Within rev-vdW-DF2, a sheet of CrGaS2Br2 (Pmm2) (1 layer) is found to have an average nearest-neighbour interatomic distance of 2.452 Å, a vertical height h between the lowest and highest atoms of 5.696 Å, a lattice parameter a of 3.542 Å and a b of 4.799 Å.

Within PBE, the (10-11) surface plane of mitrofanovite Pt3Te4 (R-3m) (film 3.4 angstroms in thickness) is found to have an average nearest-neighbour interatomic distance of 2.589 Å, a film thickness t from the outermost nuclear positions of 1.648 Å and a min. internuclear distance of 2.558 Å.